Calculated properties

PBE0-D3(BJ)//ωB97X-D3(BJ) gives the gas-phase dissociative electron attachment e⁻ + InH2(NMe3) → InH2⁻ + NMe3 (remark: not checked against measurements) a thermochemical threshold energy at 0 K of -0.57 eV.